| crystal | space group | method | surface energy σ [J m⁻²] |
|---|---|---|---|
| Al2GaInSb4(103) | I-42m | r²SCAN+rVV10 | 0.78 |
| AlCo6Ga7Ir4Zn2(11-1) | C2/m | DFT-PBEsol | 2.10 |